HSE06 ΔSCF on r2SCAN+rVV10 geometries gives a C atom (in C6H14O2Ti; bonded to H, O and 2 C; one of 2 alike) of the adsorbed product of the step O-H* + O-Ti(OiPr)3* → (O)2Ti(OiPr)2* + iPrOH (earlier: Ti(OiPr)4 binds at O-H and loses OiPr as iPrOH) on amorphous InGaZnO4 with 6.9 OH per nm² (coverage 0.86 per nm²) (remark: its lab check passed, but had no case like this; one small patch, and a learned potential made the glass; the surface is metastable, as it has a lower form; the product may have lower forms) a BE(C 1s) relative to E_vac of the surface prior to adsorption (single-line experimental calibration) of 291.39 eV.
RPBE ΔSCF on r2SCAN+rVV10 geometries gives a Hf atom (bonded to 4 N, and to 2 Pt of the surface) of intact adsorbed Hf(NMe2)4 on clean Pt(111) (coverage 0.94 per nm²) (remark: not checked against measurements; less sure for a transition metal in a compound) a ΔBE(Hf 4f7/2) + Φ(adsorbate-free surface), relative to Hf coordinated to 4 N in gaseous Hf(NMe2)4 of 0.60 eV.
HSE06 on r2SCAN geometries predicts that an O atom (bonded to 3 Ga and 1 Zn; to 1 In and 3 Ga without the defect; 3.01 Å from the defect) at interstitial H (charge -1; as a hydroxyl; nearest metals Ga at 2.3 Å, Ga at 2.4 Å, In at 2.7 Å, In at 2.8 Å and In at 3.0 Å) in In-Ga-Zn oxide (amorphous, 2:3:1 metal atomic ratio) (remark: such values missed their lab check; a learned potential made the glass; metals trap two of the electrons, and in HSE06 such forms are almost never as stable as charge +1; includes a lasting rearrangement of the glass) has a nuclear quadrupole coupling constant C_Q of ¹⁷O of 2.13 MHz.
LAK on r2SCAN geometries predicts that a Ga atom (bonded to 5 O; 3.97 Å from the defect) at interstitial H (charge -1; as H on metal; nearest metals Ga at 1.5 Å, Ga at 2.6 Å, Ga at 3.4 Å, Ga at 3.4 Å and Ga at 3.5 Å) in a-Ga2O3 (remark: such values missed their lab check; a learned potential made the glass; usually not the lowest form at this charge; the sign means little, as η is near 1) has a nuclear quadrupole coupling constant C_Q of ⁷¹Ga of 6.6 MHz.
rev-vdW-DF2 predicts that a bilayer of GaSe-type Ga2SSe (Se-Ga-Ga-S from the bottom) on ZrS2 sliding from AbC AccA to AbC BaaB stacking (sites lettered from the bottom, anions in capitals, strained to a common lattice) (remark: not checked against measurements; sensitive to the choice of valence shells) has an interlayer binding energy (in AbC AccA stacking) of 17.90 meV/Å², a sliding barrier per unit cell out of AbC AccA stacking of 21.79 meV per unit cell, a sliding energy barrier per unit area out of AbC AccA stacking of 1.861 meV Å⁻², an interlayer sliding barrier for sliding away from AbC BaaB stacking of 4.75 meV per unit cell and a peak τ along the sliding path out of AbC AccA stacking of 362 MPa.
HSE06 ΔSCF gives a Si atom (bonded to 4 N at 1.68 to 1.85 Å; 2.4 Å from the defect's centre; 1.6 Å into the amorphous Si3N4 from the interface at the N face (000-1) of Al0.25Ga0.75N) at an N vacancy (charge +3; 0.8 Å into the Al0.25Ga0.75N from the interface at the N face (000-1) of Al0.25Ga0.75N) in a stack of Si3N4 on polar-face Al0.25Ga0.75N (remark: atoms' shifts narrowly missed their lab check; one small model of the interface; the frozen core made Si's shifts 12% too large in test molecules) a Si 2p core-level shift with respect to the mean binding energy in the interior of a-Si3N4 without the defect of 1.71 eV.
r2SCAN with HSE06 band edges gives a B interstitial (B_{i}) in orthorhombic SBT [No. 36] (remark: a lower state may be missing; the host's gap is unsure) a (3+/+) thermodynamic transition level above the valence band edge of 3.54 eV and a (3+/+) thermodynamic transition level below the conduction band edge of 0.22 eV.
r2SCAN predicts that an In atom (bonded to 5 O; 3.95 Å from the defect) at an O vacancy holding two H (charge +2; as one H on metal and a hydroxyl; the missing O was bonded to 3 In; nearest metals In at 2.1 Å, In at 2.1 Å, In at 2.2 Å, In at 3.0 Å and In at 3.5 Å) in In-Ga-Zn oxide (amorphous, 4:1:1 metal atomic ratio) (remark: not checked against measurements; a learned potential made the glass; the structure isn't a minimum in HSE06; without the cell's charged background, about 0.2 eV higher per unit of positive charge; with the core hole its sign may differ) has an In 1s XPS binding energy shift (initial-state approximation) referenced to the mean of all In sites in the defect-free film of 0.14 eV and an initial-state chemical shift of the In 1s XPS binding energy from the same atom's defect-free value of 0.07 eV.
LAK on r2SCAN geometries gives In2O3 (Ia-3) with Sb on 1.56% of the In sites (4.8×10²⁰ cm⁻³) (periodic array of neutral dopants, site beside 6 O, at the undoped r2SCAN lattice, no spin-orbit coupling) (remark: not checked against measurements) an impurity potential seen by electrons 0.99 eV from E_C at a crystal momentum transfer of 0.54 Å⁻¹ (rms matrix element × V_cell) of 160 eV Å³.
transition-state theory on PBEsol with r2SCAN+rVV10's prefactor gives a Na adatom on Rh(100) (remark: the same calculation in r2SCAN+rVV10 missed its lab check on barriers; only a scale, as the barrier is under 3 kT) a jump rate per path along the easiest diffusion direction at 250 °C of 1.5e+11 s⁻¹ and a jump rate per path along the easiest diffusion direction at 400 °C of 2.7e+11 s⁻¹.
DD-PBE0 on HSE06 geometries predicts that an Y–Cu defect pair (Y_{Hf}–Cu_{i}) in monoclinic hafnium dioxide (charge -1, spin 1/2, about C1 symmetry, nucleus: Cu with 3 O at 1.94 to 2.19 Å and 4 Hf at 2.57 to 2.75 Å, part of the defect and with the most spin) (remark: this charge is never the stable one) has a spin-up minus spin-down electron count in the atom's Voronoi cell of 0.264 electrons.
r2SCAN with half a core hole gives an O atom (neighbours Ga at 1.97 Å (which has 4 O), Ga at 1.98 Å (4 O), Zn at 1.99 Å (4 O), In at 2.31 Å (5 O); 1.99 Å from the defect) at an O vacancy (charge +2; the missing O was bonded to 1 Ga and 3 Zn; nearest metals Zn at 1.7 Å, Zn at 2.4 Å, Ga at 2.4 Å, Zn at 3.0 Å and Ga at 3.3 Å) in amorphous In-Ga-Zn oxide (In:Ga:Zn = 1:1:2) (remark: such values missed their lab check; a learned potential made the glass; includes a lasting rearrangement of the glass) an O K-edge onset energy relative to that of the same atom in the defect-free cell of 0.31 eV and an O K-edge XAS spectral centroid relative to that of the same atom in the absence of the defect of 0.15 eV.
HSE06 ΔSCF gives an added Al atom (bonded to 3 N at 1.75 to 1.81 Å; 1.8 Å into the amorphous Si3N4 from the interface) at a Si dangling bond (backed by three N) with Al in place of the Si (charge 0; 1.8 Å into the amorphous Si3N4 from the interface) in a stack of SiO2-on-Si3N4 structure (remark: atoms' shifts narrowly missed their lab check; one small model of the interface) an Al 2p photoelectron binding energy E_b (from the a-Si3N4 valence-band top, scale anchored to one experimental line) of 73.28 eV.
transition-state theory on RPBE//r2SCAN+rVV10 gives the etch step (*N)3Si(NH2) + HF(g) + NH3(g) → (*N)3SiF + NH3(g) + NH3(g) (HF replacing NH2, with NH3 as the proton's relay) on β-Si3N4(10-10) with 4.5 NH2 and 4.5 NH per nm² (1.32 nm² cell) (remark: r2SCAN+rVV10 missed its lab check on barriers; this method's largest rise lies between other states) a log10 k (k in s⁻¹, reaction from the adsorbed state, 25 °C) of 1.0, a log10 k (k in s⁻¹, reaction from the adsorbed state, 250 °C) of 6.7 and a log10 k (k in s⁻¹, reaction from the adsorbed state, 600 °C) of 9.8.
LAK on r2SCAN geometries predicts that a Zn atom (bonded to 4 O; 3.78 Å from the defect) at an O vacancy holding one H (charge +1; as H on metal; the missing O was bonded to 1 Ga and 3 Zn; nearest metals Ga at 1.8 Å, Zn at 2.0 Å, Zn at 2.3 Å, Zn at 3.1 Å and Ga at 3.4 Å) in amorphous ternary oxide containing gallium and zinc in a mole ratio of 1 to 2 (remark: such values missed their lab check; a learned potential made the glass; includes a lasting rearrangement of the glass) has an electric quadrupole interaction constant C_Q(⁶⁷Zn) of -15.0 MHz.
HSE06 (relaxed in HSE06) predicts that a substitutional nitrogen impurity (N_O) in an amorphous oxide of Ga and Zn in the atomic ratio 1:1 (at an O site originally bonded to Ga at 1.86 Å, Ga at 1.87 Å, Zn at 1.93 Å, Fermi level at the conduction band minimum, against ½N2 and ½O2) (remark: a learned potential made the glass; not checked against measurements, and a related check on crystals missed; one site in one model) has an energy required to form the defect in charge state +1 of 6.68 eV, an energy required to form the defect in charge state 0 of 4.59 eV and an energy required to form the defect in charge state -1 of 3.28 eV.
LDA on r2SCAN+rVV10 geometries gives a freestanding ZrO2 membrane with (111) faces and 6 cation layers, derived from the polar oIII polymorph (Pca2_1) (polar axis c, with 1 × (OH⁻ added on the positive face and H⁺ added on the negative face), doped with 2 N for O and 1 O vacancy per 46 Å² cell, dopants in the middle layers) (remark: not checked against measurements; the doped film is only metastable; sensitive to the arrangement of H; its sign can depend on which middle layer the dopants took) a vacuum-level offset of the doped film minus that of the undoped film (positively polarized surface relative to negatively polarized surface) of 0.17 eV.
r2SCAN predicts that an O atom (bonded to 2 In and 1 Zn; 3.08 Å from the defect) at an O vacancy with one H 2.8 Å away (charge -1; as H on metal; the missing O was bonded to 3 In and 1 Ga; the metals nearest to the vacant site are Ga at 1.4 Å, In at 2.0 Å, In at 2.5 Å, In at 3.6 Å and Ga at 3.9 Å) in amorphous In-Ga-Zn oxide (In:Ga:Zn = 3:1:1) (remark: such values missed their lab check; a learned potential made the glass; metals trap two of the electrons, and in HSE06 such forms are almost never as stable as charge +1) has a nuclear quadrupole coupling constant C_Q of ¹⁷O of 4.90 MHz and a η_Q of 0.56.
DD-RSH-CAM predicts that Ag on Nb's site in B-Nb2O5 [C2/c] has an Ag–O nearest-neighbour bond length for charge -3 of 2.04 Å, an Ag off-site displacement, q = -3 of 0.11 Å, an Ag–O nearest-neighbour bond length for charge -4 of 2.21 Å and an Ag off-site displacement, q = -4 of 0.11 Å.
PBEsol on r2SCAN geometries gives a vanadium substitutional on Si in Ti5Si3 (pentatitanium trisilicide) [No. 193] (rich limits set by the pure elements or spontaneous vacancies, ignoring other compounds) (remark: not checked against measurements) a defect formation energy of dissolved V, Ti-rich chemical potentials, bulk V reference of 0.92 eV and a defect formation energy of dissolved V, Si-rich chemical potentials, bulk V reference of 3.15 eV.
binary-encounter-Bethe (BEB) theory on G0W0 levels//ωB97X-D3(BJ) predicts that gaseous ZrMeCl2 (name: dichloro(methyl)zirconium) (remark: not checked against measurements) has an electron-impact total ionization cross section (TICS) at 50 eV of 14.7 Å², an electron-impact total ionization cross section (TICS) at 70 eV of 15.2 Å², an electron-impact total ionization cross section (TICS) at 100 eV of 14.5 Å², an electron-impact total ionization cross section (TICS) at 200 eV of 11.2 Å², an electron-impact total ionization cross section (TICS) at 500 eV of 6.39 Å² and an electron-impact total ionization cross section (TICS) at 1000 eV of 3.83 Å².
RPBE ΔSCF on r2SCAN+rVV10 geometries predicts that an N atom (in C11H24N3Zr, which has no bond to the surface; bonded to 2 C and Zr; one of 2 alike) of reacted ZrCp(NMe2)3 (turned into C11H24N3Zr (with H from the slab, with no bond to the surface)) on Ru(0001), with a full layer of H in fcc hollows (coverage 0.99 per nm²) (remark: not checked against measurements; other products may be lower; the hole is probably overscreened in this small cell; a charge-transfer final state, so the main line may lie higher) has a core-level N 1s binding-energy shift (relative to N bonded to 2 C and Zr in gaseous ZrCp(NMe2)3, a mean over 3 such atoms, after adding the adsorbate-free surface's work function) of 1.32 eV.
harmonic transition-state theory on optB88-vdW//rev-vdW-DF2 gives the Si3H8* → SiH3SiH2SiH2* + H* step on Ni-terminated δ-Ni2Si(100), indexed with b < a < c, at an Cl precoverage of 5.7 nm⁻² (1.05 nm² cell) (remark: the same calculation in rev-vdW-DF2 missed its lab check on clean surfaces' barriers; an adsorbed state may be short-lived; it may split as it lands) a log10 of the rate constant of the forward reaction in s⁻¹ at 200 °C of 8.2, a log10 of the rate constant of the forward reaction in s⁻¹ at 300 °C of 8.7 and a log10 of the rate constant of the forward reaction in s⁻¹ at 400 °C of 9.0.
DLPNO-CCSD(T)/CBS//B3LYP-D4 plus ωB97M-V/SMD solvation gives the aqueous cleavage of the Si-O bond of Si(OH)3-OPO(OH)2 (a cluster model of phosphosilicate glass) by HF (3 further explicit waters, etchant at 1 mol/L, associative path) (remark: this method missed its lab check) a G_rel of the intermediate (adduct, 25 °C, separated reactants as reference) of -15.6 kJ/mol.